Calculated properties

An O atom (in CH3O3S; bonded to S; one of 2 alike) of the adsorbed product of the step OH* + MeSO3H → O3SMe* + H2O on amorphous SiO2 with 4.1 OH groups/nm² (0.69 nm⁻² coverage) was studied in r²SCAN+rVV10 (remark: one small patch, and a learned potential made the glass; the surface is metastable, as it has a lower form; the product may have lower forms), where its bond length d(O-S) equals 1.43 Å and its Δz above the uppermost heavy atom of the adsorbate-free surface equals -1.0 Å.
Within r²SCAN+rVV10, an O atom (in CH3O3S; bonded to S, and to Al of the surface) of reacted MeSO3H (split into CH3O3S (on Al) and H (on O)) on amorphous Al2O3 with 7.2 OH groups/nm² (0.90 nm⁻² coverage) (remark: one small patch, and a learned potential made the glass; the surface is metastable, as it has a lower form; other products may be lower) is found to have a bond length d(O-S) of 1.49 Å, a r(O_ads–Al_surf) of 1.89 Å and a Δz above the uppermost heavy atom of the adsorbate-free surface of 0.0 Å.